DFT results

Within r²SCAN, NaAgSe (space group F-43m) is found to have a net magnetic moment μ of 0.00 μB/atom.
Within r²SCAN, cubic K2OsTaO6 (space group Fm-3m) is found to have a cell volume per atom of 12.2 Å³/atom.
orthorhombic BaFeF4 (space group Cmc21) was studied in HSE, where its computed energy gap equals 4.08 eV.
tetragonal lithium aluminum selenide (space group I-42d) was studied in GGA-PBE, where its net magnetic moment μ equals 0.00 μB/atom.